rutile GeO2, nearest-neighbor N_O–H_i pair by HSE06 (remark: N_O–H_i(+6) can rearrange into a lower defect; N_O–H_i(+6) may not be converged; the host may rearrange around N_O–H_i(+6)) → metastable transition level above valence band (+6/+5) 0.13 eV, metastable transition level below conduction band (+6/+5) 3.61 eV
monoclinic ZrO2, nearest-neighbor F_i–F_i pair by r2SCAN (remark: the host may rearrange around F_i–F_i(0)) → metastable transition level above valence band (0/-1) 2.00 eV
monoclinic HfO2, nearest-neighbor Al_Hf–Sr_Hf pair by HSE06 (remark: the host may rearrange around Al_Hf–Sr_Hf(-1)) → metastable transition level above valence band (-1/-2) 2.04 eV, metastable transition level below conduction band (-1/-2) 3.65 eV
bixbyite In2O3, nearest-neighbor Al_In–C_O pair by HSE06 (remark: Al_In–C_O(+6) may not be converged) → metastable transition level above valence band (+6/+5) 1.78 eV, metastable transition level below conduction band (+6/+5) 0.82 eV